Relaxed structures from a DFT study of interstitial Mg at the threading edge (a-type) dislocation in AlN (P63mc)

They can include metastable forms and reference structures, such as a clean host or a free molecule. Learned potentials proposed many of the starting structures, and made any amorphous part.

The defect in the perfect supercell (Al336MgN336, charge -1, net moment 1 μB), relaxed in r2SCAN:
673
Lattice="17.088 -18.8346 0 20.1949 18.8346 0 0 0 9.9566" pbc="T T T"
Al 15.534 -14.303 0
Al 32.609 4.502 0
Al 36.374 0.008 1.044
N 18.633 -14.354 1.888
N 15.52 -14.326 1.906
N 21.754 -14.342 1.88
N 20.2 -11.652 1.887
N 23.308 -11.653 1.883
N 10.861 -11.643 1.891
N 13.972 -11.641 1.896
N 17.088 -11.648 1.886
N 9.316 -8.962 1.887
N 12.424 -8.957 1.89
N 15.535 -8.959 1.889
N 18.645 -8.961 1.886
N 21.753 -8.962 1.885
N 24.859 -8.965 1.882
N 7.769 -6.277 1.884
N 10.874 -6.272 1.887
N 13.982 -6.272 1.887
N 17.09 -6.272 1.887
N 20.198 -6.273 1.885
N 23.305 -6.274 1.883
N 26.411 -6.276 1.879
N 29.518 -6.278 1.874
N 6.223 -3.59 1.883
N 9.326 -3.585 1.885
N 12.431 -3.584 1.886
N 15.537 -3.584 1.886
N 18.644 -3.585 1.885
N 21.75 -3.586 1.884
N 24.857 -3.586 1.882
N 27.963 -3.587 1.877
N 31.069 -3.586 1.864
N 4.694 -0.895 1.875
N 7.783 -0.893 1.882
N 10.882 -0.894 1.884
N 13.985 -0.895 1.885
N 17.09 -0.896 1.885
N 20.196 -0.897 1.884
N 23.301 -0.897 1.884
N 26.406 -0.896 1.883
N 29.513 -0.891 1.879
N 32.642 -0.889 1.871
N 3.097 1.798 1.885
N 6.222 1.801 1.886
N 9.328 1.798 1.884
N 12.432 1.795 1.884
N 15.537 1.793 1.883
N 18.642 1.792 1.883
N 21.747 1.792 1.883
N 24.851 1.793 1.884
N 27.953 1.797 1.887
N 31.052 1.806 1.897
N 34.155 1.839 1.935
N 7.773 4.49 1.883
N 10.878 4.486 1.882
N 13.983 4.483 1.881
N 17.088 4.48 1.881
N 20.194 4.479 1.881
N 23.299 4.481 1.883
N 26.403 4.484 1.886
N 29.503 4.493 1.892
N 32.591 4.517 1.897
N 9.325 7.178 1.881
N 12.43 7.174 1.879
N 15.535 7.17 1.877
N 18.641 7.167 1.877
N 21.747 7.167 1.879
N 24.854 7.169 1.883
N 27.957 7.178 1.887
N 10.877 9.867 1.879
N 13.982 9.862 1.875
N 17.088 9.857 1.871
N 20.195 9.854 1.872
N 23.304 9.853 1.877
N 26.409 9.862 1.883
N 18.643 12.546 1.853
N 21.752 12.534 1.867
N 24.862 12.543 1.878
N 15.538 12.552 1.866
N 23.325 15.224 1.87
N 17.095 15.284 1.858
N 20.206 15.261 1.857
N 16.954 -17.113 1.98
N 1.625 -0.928 1.978
Al 31.078 -1.792 2.449
Al 21.766 14.34 2.438
Al 15.542 14.358 2.442
Al 18.646 14.354 2.418
Al 17.07 -15.258 2.465
Al 13.947 -15.192 2.482
Al 20.195 -15.247 2.464
Al 18.64 -12.553 2.471
Al 21.752 -12.553 2.472
Al 12.415 -12.53 2.485
Al 15.533 -12.536 2.483
Al 10.869 -9.852 2.479
Al 13.979 -9.851 2.481
Al 17.09 -9.858 2.476
Al 20.198 -9.86 2.475
Al 23.306 -9.862 2.473
Al 26.412 -9.864 2.47
Al 9.32 -7.169 2.476
Al 12.427 -7.166 2.478
Al 15.536 -7.168 2.477
Al 18.644 -7.17 2.475
Al 21.752 -7.171 2.474
Al 24.859 -7.172 2.471
Al 27.966 -7.174 2.467
Al 4.67 -4.496 2.468
Al 7.77 -4.482 2.473
Al 10.875 -4.479 2.475
Al 13.982 -4.48 2.476
Al 17.09 -4.481 2.475
Al 20.197 -4.482 2.474
Al 23.305 -4.482 2.473
Al 26.412 -4.483 2.469
Al 29.522 -4.482 2.462
Al 3.166 -1.82 2.471
Al 6.229 -1.792 2.47
Al 9.326 -1.791 2.474
Al 12.43 -1.791 2.475
Al 15.536 -1.792 2.475
Al 18.643 -1.793 2.474
Al 21.749 -1.793 2.474
Al 24.856 -1.793 2.472
Al 27.964 -1.793 2.469
Al 34.209 -1.747 2.497
Al 1.539 0.884 2.482
Al 4.659 0.892 2.465
Al 7.77 0.899 2.473
Al 10.877 0.899 2.473
Al 13.983 0.898 2.473
Al 17.089 0.897 2.473
Al 20.195 0.896 2.473
Al 23.3 0.896 2.474
Al 26.405 0.897 2.474
Al 29.507 0.898 2.477
Al 32.61 0.908 2.475
Al 6.215 3.591 2.471
Al 9.322 3.59 2.472
Al 12.429 3.588 2.472
Al 15.535 3.586 2.471
Al 18.641 3.585 2.471
Al 21.747 3.585 2.472
Al 24.852 3.587 2.474
Al 27.956 3.59 2.478
Al 31.055 3.598 2.487
Al 7.77 6.281 2.472
Al 10.876 6.279 2.47
Al 13.982 6.277 2.469
Al 17.088 6.275 2.468
Al 20.194 6.274 2.469
Al 23.301 6.275 2.471
Al 26.406 6.278 2.475
Al 29.509 6.286 2.48
Al 12.429 8.968 2.467
Al 15.536 8.966 2.464
Al 18.642 8.964 2.462
Al 21.749 8.963 2.465
Al 24.856 8.965 2.471
Al 27.961 8.972 2.476
Al 13.985 11.659 2.46
Al 17.091 11.657 2.453
Al 20.196 11.654 2.455
Al 23.306 11.651 2.464
Al 26.411 11.657 2.471
Al 20.24 17.031 2.547
N 35.742 -0.673 2.682
Al 35.605 1.173 2.932
N 31.044 -1.794 4.347
N 15.515 14.326 4.335
N 18.636 14.319 4.307
N 21.782 14.314 4.33
N 13.956 -15.21 4.389
N 17.095 -15.217 4.385
N 20.205 -15.23 4.361
N 12.418 -12.531 4.384
N 15.531 -12.534 4.381
N 18.646 -12.532 4.368
N 21.754 -12.546 4.372
N 10.871 -9.853 4.378
N 17.089 -9.853 4.377
N 20.2 -9.852 4.373
N 23.306 -9.859 4.372
N 26.41 -9.864 4.37
N 13.979 -9.849 4.38
N 9.323 -7.17 4.375
N 12.429 -7.165 4.377
N 15.536 -7.166 4.377
N 18.644 -7.167 4.375
N 21.751 -7.168 4.373
N 24.857 -7.172 4.37
N 27.961 -7.176 4.366
N 4.677 -4.498 4.369
N 7.776 -4.485 4.373
N 10.879 -4.48 4.375
N 13.984 -4.479 4.375
N 17.09 -4.479 4.375
N 20.196 -4.48 4.374
N 23.303 -4.481 4.372
N 26.407 -4.484 4.369
N 29.512 -4.486 4.363
N 3.169 -1.819 4.364
N 6.236 -1.796 4.372
N 9.332 -1.792 4.373
N 12.433 -1.791 4.374
N 15.537 -1.791 4.374
N 18.642 -1.792 4.374
N 21.748 -1.793 4.373
N 24.851 -1.793 4.371
N 27.952 -1.794 4.368
N 34.109 -1.834 4.442
N 1.552 0.926 4.385
N 4.674 0.894 4.364
N 7.777 0.899 4.372
N 10.88 0.899 4.373
N 13.984 0.897 4.373
N 17.089 0.897 4.373
N 20.194 0.896 4.373
N 23.299 0.896 4.373
N 26.402 0.897 4.373
N 29.503 0.899 4.376
N 32.613 0.92 4.379
N 6.22 3.594 4.371
N 9.325 3.59 4.372
N 12.43 3.587 4.371
N 15.535 3.585 4.371
N 18.641 3.584 4.371
N 21.747 3.584 4.372
N 24.852 3.586 4.374
N 27.957 3.59 4.378
N 31.059 3.6 4.387
N 7.771 6.282 4.371
N 10.876 6.278 4.37
N 13.981 6.275 4.368
N 17.087 6.272 4.367
N 20.195 6.271 4.368
N 23.302 6.273 4.371
N 26.408 6.276 4.375
N 29.511 6.285 4.38
N 12.426 8.964 4.366
N 15.532 8.96 4.363
N 18.641 8.958 4.362
N 21.751 8.958 4.365
N 24.86 8.96 4.37
N 27.964 8.97 4.375
N 13.974 11.648 4.359
N 17.084 11.644 4.353
N 20.199 11.644 4.354
N 23.315 11.64 4.362
N 26.416 11.654 4.371
N 20.264 16.98 4.47
N 35.699 1.055 4.737
Al 35.732 -0.88 4.788
Al 31.073 -3.588 4.943
Al 1.622 -0.895 4.914
Al 32.583 -0.885 4.943
Al 3.127 1.806 4.95
Al 17.088 9.857 4.949
Al 15.53 12.544 4.942
Al 18.642 12.541 4.936
Al 21.76 12.538 4.945
Al 17.081 15.199 4.915
Al 20.212 15.169 4.908
Al 15.529 -14.331 4.972
Al 18.657 -14.326 4.954
Al 21.754 -14.344 4.962
Al 23.306 -11.655 4.961
Al 10.865 -11.644 4.972
Al 13.978 -11.643 4.971
Al 17.09 -11.649 4.968
Al 20.201 -11.648 4.961
Al 9.317 -8.961 4.966
Al 12.425 -8.958 4.968
Al 15.536 -8.96 4.967
Al 18.644 -8.962 4.965
Al 21.753 -8.962 4.962
Al 24.859 -8.966 4.96
Al 7.767 -6.275 4.963
Al 10.873 -6.272 4.965
Al 13.982 -6.272 4.966
Al 17.09 -6.273 4.965
Al 20.198 -6.274 4.963
Al 23.305 -6.275 4.961
Al 26.412 -6.277 4.958
Al 29.518 -6.279 4.952
Al 6.218 -3.587 4.961
Al 9.322 -3.584 4.963
Al 12.429 -3.584 4.965
Al 15.536 -3.584 4.965
Al 18.643 -3.585 4.964
Al 21.75 -3.586 4.963
Al 24.857 -3.586 4.96
Al 27.963 -3.588 4.956
Al 4.681 -0.901 4.973
Al 7.776 -0.895 4.964
Al 10.878 -0.895 4.963
Al 13.983 -0.895 4.963
Al 17.089 -0.896 4.963
Al 20.195 -0.897 4.963
Al 23.301 -0.897 4.962
Al 26.405 -0.897 4.961
Al 29.506 -0.898 4.957
Al 6.219 1.795 4.958
Al 9.324 1.796 4.962
Al 12.43 1.794 4.962
Al 15.536 1.793 4.962
Al 18.642 1.793 4.962
Al 21.747 1.793 4.962
Al 24.852 1.793 4.963
Al 27.954 1.796 4.966
Al 31.05 1.802 4.972
Al 7.77 4.487 4.961
Al 10.876 4.485 4.961
Al 13.982 4.483 4.96
Al 17.088 4.482 4.959
Al 20.194 4.481 4.96
Al 23.3 4.482 4.962
Al 26.405 4.485 4.965
Al 29.506 4.492 4.972
Al 32.604 4.516 4.982
Al 9.323 7.177 4.96
Al 12.428 7.173 4.958
Al 15.534 7.171 4.956
Al 18.641 7.17 4.956
Al 21.748 7.17 4.958
Al 24.855 7.171 4.962
Al 27.958 7.179 4.966
Al 10.876 9.866 4.957
Al 13.98 9.86 4.952
Al 20.196 9.857 4.95
Al 23.305 9.856 4.956
Al 26.409 9.865 4.962
Al 24.86 12.55 4.958
Al 23.312 15.236 4.958
Al 17.15 -16.975 5.084
Al 34.081 1.876 5.102
N 18.666 -14.316 6.846
N 31.07 -3.589 6.847
N 1.624 -0.879 6.772
N 32.557 -0.862 6.819
N 3.153 1.821 6.833
N 17.085 9.846 6.848
N 20.197 9.845 6.848
N 15.526 12.533 6.842
N 18.638 12.517 6.835
N 21.761 12.523 6.844
N 20.199 15.121 6.759
N 17.081 15.163 6.789
N 15.515 -14.327 6.864
N 21.763 -14.335 6.861
N 23.31 -11.65 6.861
N 10.864 -11.645 6.87
N 13.973 -11.641 6.869
N 17.09 -11.647 6.869
N 20.207 -11.64 6.859
N 9.317 -8.962 6.865
N 12.424 -8.957 6.867
N 15.535 -8.958 6.867
N 18.645 -8.959 6.864
N 21.755 -8.959 6.861
N 24.86 -8.964 6.86
N 7.769 -6.277 6.862
N 10.874 -6.272 6.865
N 13.982 -6.271 6.866
N 17.09 -6.272 6.865
N 20.198 -6.273 6.863
N 23.305 -6.273 6.861
N 26.41 -6.277 6.858
N 29.515 -6.281 6.852
N 6.218 -3.589 6.86
N 9.324 -3.585 6.863
N 12.43 -3.584 6.864
N 15.537 -3.584 6.864
N 18.643 -3.585 6.863
N 21.75 -3.585 6.862
N 24.856 -3.586 6.86
N 27.96 -3.588 6.856
N 4.676 -0.895 6.872
N 7.777 -0.895 6.863
N 10.88 -0.895 6.863
N 13.985 -0.896 6.863
N 17.09 -0.896 6.863
N 20.195 -0.897 6.862
N 23.299 -0.897 6.862
N 26.402 -0.896 6.861
N 29.498 -0.895 6.858
N 35.723 -0.937 6.9
N 6.234 1.801 6.856
N 9.331 1.797 6.861
N 12.433 1.794 6.861
N 15.537 1.792 6.861
N 18.642 1.791 6.861
N 21.747 1.791 6.862
N 24.85 1.793 6.862
N 27.95 1.798 6.864
N 31.045 1.807 6.872
N 7.776 4.491 6.86
N 10.879 4.485 6.86
N 13.983 4.481 6.859
N 17.088 4.479 6.859
N 20.194 4.478 6.859
N 23.3 4.48 6.861
N 26.404 4.484 6.864
N 29.505 4.493 6.871
N 32.607 4.508 6.883
N 9.325 7.178 6.859
N 12.429 7.171 6.857
N 15.534 7.166 6.855
N 18.641 7.164 6.855
N 21.749 7.164 6.857
N 24.855 7.168 6.861
N 27.957 7.178 6.866
N 23.306 9.849 6.855
N 10.876 9.866 6.857
N 13.978 9.855 6.852
N 26.409 9.863 6.861
N 24.86 12.548 6.857
N 23.301 15.237 6.859
N 17.141 -16.997 6.968
N 34.105 1.841 6.952
Al 34.086 -1.856 7.247
Al 20.292 16.954 7.182
Al 20.204 -15.239 7.449
Al 26.411 -9.864 7.448
Al 24.859 -7.172 7.449
Al 27.964 -7.175 7.445
Al 4.659 -4.486 7.448
Al 26.411 -4.484 7.448
Al 29.518 -4.486 7.439
Al 27.956 -1.795 7.449
Al 1.63 0.875 7.447
Al 35.714 0.922 7.384
Al 6.22 3.59 7.449
Al 12.429 3.587 7.45
Al 15.535 3.586 7.449
Al 18.641 3.585 7.449
Al 7.771 6.281 7.45
Al 10.875 6.278 7.449
Al 13.981 6.275 7.447
Al 17.088 6.273 7.446
Al 20.195 6.273 7.447
Al 23.302 6.274 7.449
Al 12.427 8.965 7.445
Al 15.533 8.961 7.442
Al 18.642 8.96 7.44
Al 21.751 8.96 7.444
Al 24.858 8.963 7.449
Al 13.978 11.649 7.44
Al 17.084 11.643 7.431
Al 20.2 11.643 7.431
Al 23.309 11.645 7.444
Al 15.533 14.327 7.438
Al 18.644 14.317 7.413
Al 21.752 14.322 7.444
Al 13.97 -15.211 7.506
Al 17.1 -15.171 7.472
Al 12.42 -12.536 7.464
Al 15.529 -12.537 7.464
Al 18.654 -12.536 7.457
Al 21.755 -12.548 7.451
Al 10.87 -9.854 7.458
Al 13.978 -9.851 7.459
Al 17.09 -9.856 7.457
Al 20.201 -9.854 7.453
Al 23.306 -9.86 7.451
Al 9.319 -7.168 7.454
Al 12.426 -7.166 7.456
Al 15.535 -7.168 7.456
Al 18.644 -7.169 7.454
Al 21.753 -7.169 7.452
Al 7.766 -4.481 7.452
Al 10.874 -4.479 7.454
Al 13.982 -4.479 7.454
Al 17.089 -4.48 7.454
Al 20.197 -4.481 7.453
Al 23.304 -4.482 7.451
Al 3.104 -1.792 7.479
Al 6.217 -1.793 7.457
Al 9.323 -1.791 7.453
Al 12.429 -1.791 7.453
Al 15.536 -1.792 7.453
Al 18.642 -1.792 7.453
Al 21.748 -1.793 7.452
Al 24.853 -1.793 7.451
Al 31.054 -1.794 7.451
Al 4.677 0.902 7.455
Al 7.775 0.899 7.451
Al 10.878 0.898 7.452
Al 13.983 0.897 7.452
Al 17.089 0.897 7.452
Al 20.195 0.896 7.452
Al 23.3 0.896 7.452
Al 26.403 0.897 7.452
Al 29.502 0.898 7.454
Al 32.586 0.899 7.492
Al 9.324 3.589 7.45
Al 21.747 3.585 7.45
Al 24.853 3.586 7.452
Al 27.957 3.59 7.456
Al 31.06 3.597 7.465
Al 26.407 6.277 7.454
Al 29.511 6.285 7.459
Al 27.961 8.972 7.454
Al 26.41 11.659 7.45
N 20.351 16.832 9.001
N 34.024 -1.917 9.114
Al 35.742 -1.192 9.215
N 17.091 -15.032 9.318
N 26.411 -9.863 9.348
N 24.858 -7.171 9.349
N 27.961 -7.176 9.345
N 4.672 -4.497 9.345
N 26.408 -4.484 9.347
N 29.511 -4.489 9.339
N 27.954 -1.794 9.348
N 31.051 -1.794 9.349
N 1.74 0.829 9.277
N 35.629 0.834 9.293
N 6.226 3.596 9.35
N 12.431 3.587 9.35
N 15.536 3.585 9.349
N 18.641 3.584 9.349
N 7.774 6.284 9.349
N 10.876 6.278 9.348
N 13.981 6.274 9.347
N 17.087 6.271 9.346
N 20.195 6.27 9.346
N 23.302 6.272 9.349
N 12.426 8.963 9.345
N 15.532 8.959 9.342
N 18.641 8.955 9.34
N 21.751 8.956 9.344
N 24.861 8.958 9.348
N 13.974 11.645 9.34
N 17.084 11.64 9.331
N 20.197 11.636 9.331
N 23.315 11.634 9.342
N 26.415 11.654 9.349
N 15.52 14.316 9.338
N 18.636 14.323 9.32
N 21.769 14.292 9.344
N 13.974 -15.224 9.398
N 20.205 -15.232 9.352
N 12.417 -12.537 9.363
N 15.513 -12.505 9.361
N 18.666 -12.503 9.355
N 21.759 -12.543 9.351
N 10.871 -9.854 9.357
N 23.307 -9.858 9.351
N 13.974 -9.841 9.358
N 17.089 -9.845 9.355
N 20.205 -9.843 9.352
N 9.322 -7.17 9.353
N 12.427 -7.163 9.355
N 15.535 -7.164 9.355
N 18.644 -7.165 9.353
N 21.753 -7.165 9.351
N 7.773 -4.484 9.351
N 10.877 -4.479 9.353
N 13.983 -4.478 9.354
N 17.09 -4.479 9.353
N 20.197 -4.479 9.352
N 23.303 -4.48 9.35
N 3.098 -1.806 9.372
N 6.223 -1.796 9.352
N 9.328 -1.792 9.352
N 12.432 -1.791 9.352
N 15.537 -1.791 9.352
N 18.642 -1.792 9.352
N 21.748 -1.792 9.351
N 24.852 -1.793 9.35
N 4.716 0.903 9.352
N 7.789 0.9 9.351
N 10.884 0.899 9.351
N 13.985 0.897 9.351
N 17.089 0.896 9.351
N 20.194 0.896 9.351
N 23.299 0.896 9.351
N 26.402 0.897 9.352
N 29.5 0.9 9.354
N 32.591 0.894 9.384
N 9.328 3.591 9.35
N 21.747 3.584 9.35
N 24.853 3.586 9.352
N 27.957 3.589 9.356
N 31.06 3.594 9.364
N 26.408 6.276 9.353
N 29.511 6.284 9.358
N 27.963 8.97 9.353
Mg 17.186 -16.959 9.716
Al 18.656 -14.304 9.937
Al 21.755 -14.344 9.936
Al 23.309 -11.654 9.94
Al 10.865 -11.647 9.948
Al 17.09 -11.645 9.94
Al 20.212 -11.636 9.943
Al 9.317 -8.961 9.944
Al 12.422 -8.954 9.947
Al 15.534 -8.958 9.945
Al 18.646 -8.96 9.942
Al 21.757 -8.958 9.941
Al 24.86 -8.965 9.939
Al 7.766 -6.274 9.94
Al 10.872 -6.27 9.944
Al 13.981 -6.271 9.944
Al 17.09 -6.272 9.943
Al 20.198 -6.273 9.942
Al 23.307 -6.273 9.94
Al 26.412 -6.277 9.936
Al 29.518 -6.28 9.93
Al 6.211 -3.586 9.938
Al 9.32 -3.583 9.941
Al 12.428 -3.583 9.943
Al 15.536 -3.584 9.943
Al 18.643 -3.585 9.942
Al 21.751 -3.585 9.941
Al 24.858 -3.586 9.939
Al 27.965 -3.587 9.934
Al 31.072 -3.592 9.921
Al 4.642 -0.899 9.931
Al 7.767 -0.895 9.939
Al 10.876 -0.895 9.941
Al 13.983 -0.895 9.942
Al 17.089 -0.896 9.942
Al 20.195 -0.897 9.941
Al 23.301 -0.897 9.941
Al 26.407 -0.897 9.94
Al 29.512 -0.896 9.937
Al 32.65 -0.92 9.91
Al 3.145 1.778 9.929
Al 6.237 1.798 9.942
Al 9.33 1.796 9.941
Al 12.432 1.794 9.941
Al 15.536 1.793 9.94
Al 18.642 1.793 9.94
Al 21.747 1.792 9.941
Al 24.852 1.793 9.942
Al 27.954 1.795 9.944
Al 34.168 1.785 9.946
Al 7.773 4.489 9.939
Al 10.877 4.485 9.939
Al 13.982 4.483 9.938
Al 17.088 4.481 9.938
Al 20.194 4.481 9.938
Al 23.3 4.482 9.94
Al 26.405 4.484 9.943
Al 29.509 4.49 9.948
Al 9.325 7.178 9.938
Al 12.429 7.173 9.937
Al 15.535 7.17 9.935
Al 18.641 7.168 9.934
Al 21.748 7.169 9.936
Al 24.855 7.17 9.94
Al 27.958 7.178 9.944
Al 10.877 9.866 9.935
Al 13.98 9.858 9.932
Al 17.088 9.856 9.928
Al 20.195 9.854 9.928
Al 23.306 9.853 9.935
Al 26.408 9.865 9.94
Al 15.533 12.539 9.924
Al 18.642 12.54 9.911
Al 21.757 12.526 9.927
Al 24.857 12.552 9.934
Al 17.083 15.24 9.901
Al 20.213 15.228 9.884
Al 23.3 15.245 9.925
Al 13.968 -11.633 9.952
Al 1.406 -0.889 9.955
Al 31.052 1.795 9.955
